formula	space group	case	theory	remark	result
Hf2NbC3	P-3m1	-	DFT-r2SCAN	-	average volume per atom 12.0 Å^3/atom
bismuth indium gallium oxide Bi4In8Ga4O21	Cm	(110) surface plane	DFT-PBEsol	-	specific surface energy 0.97 J/m²
indium gallium nitride InGa4N5	P21	-	DFT-HSE06	-	average volume per atom 12.1 Å^3/atom
PbLa3Pd3AuO10	Pm	-	Meep, on r²SCAN with the gap of HSE06	-	WGP extinction ratio at 193 nm 38.1 dB; wire-grid transmittance T at λ = 193 nm 26 %
tungsten molybdenum aluminum boride W3MoAl4B4	Pmm2	(001) surface plane	DFT-r2SCAN	-	specific surface energy 2.06 J/m²
zinc aluminum silicide ZnAl6Si2	C2/m	-	r²SCAN+rVV10	-	mass density 3.45 g/cm3; formation energy ΔEcp relative to the most competing phases 146 meV/atom; cohesive energy per atom 3.61 eV per atom; N(EF) 0.36 per eV per atom
Cs2Zn3Sn2Bi6 intermetallic	I-43m	-	DFT-r2SCAN	-	total magnetic moment per atom 0.00 μB/atom
Ti3TaFe8AlSi3	Pm-3m	-	DFT-HSE06	-	calculated Eg 1.84 eV
Ti2NbAg4Au2In(001) surface	P4/mmm	-	DFT-r2SCAN	-	specific surface energy 0.87 J/m²
Ge(BO3)Cl	P213	-	DFT-HSE06	-	calculated smallest valence-to-conduction band separation at the same k-point 6.63 eV; mass density 2.22 g/cm3; formation energy ΔEcp relative to the most competing phases 8 meV/atom
magnesium zinc tin antimonide Mg5ZnSn6Sb12	I-4	(103) surface plane	DFT-r2SCAN	may be polar	specific surface energy 0.58 J/m²
CaPt2Be2 intermetallic	I4/mmm	spin-orbit: if heavy	Eliashberg theory (on r²SCAN's linear response, with PBEsol's spin-orbit correction)	-	isotropic Migdal–Eliashberg critical temperature 0.0 K; Tc (anisotropic Eliashberg, r2SCAN, any SOC correction included) 0.0 K; λ 0.14; logarithmic average phonon frequency ω_log in r2SCAN, including any spin-orbit correction 17.8 meV; γ (r2SCAN, with SOC correction if any) 2.24 mJ/(mol K²); product λ⟨ω²⟩ of EPC constant and mean square phonon frequency in r2SCAN, with any SOC correction 138 meV²
SnSiF6	R-3m	-	r²SCAN+rVV10	-	total magnetic moment per atom 0.00 μB/atom
iron nitride Fe3N	C2221	double counting: fixed, bands: r2scan, kelvin: 600	r²SCAN+DMFT at 600 K with a fixed double counting, paramagnetic, with an assumed rate for phonons	-	ρ(T = 600 K) calculated within DMFT 105 micro-ohm cm
Nb2OTe4Cl10	P-1	-	r²SCAN+rVV10	-	K0 19 GPa
AgNO3	R3c	-	HSE06+D3	-	total magnetic moment per atom 0.00 μB/atom